At the r2SCAN level, CrFe4Co in P4/mmm shows an electrons per atom (filled shells, Cr 3d) of 5.2, a band centre from the Fermi level (filled shells, Cr 3d) of -2.28 eV, an electrons per atom (filled shells, Fe 3d) of 6.7, a band centre from the Fermi level (filled shells, Fe 3d) of -2.98 eV, an electrons per atom (filled shells, Co 3d) of 7.8 and a band centre from the Fermi level (filled shells, Co 3d) of -2.82 eV.

At the r2SCAN level, Ir2Sr2Ge2B in #12 shows a unscreened plasma energy of free electrons of 3.25 eV, a least unscreened plasma energy over polarisations of 1.78 eV, a lowest plasmon of 14.09 eV, a sunlight absorbed by an opaque piece of 56 %, a daylight through a 10 nm film of 39 % and a width of hyperbolic range of 0.00 eV.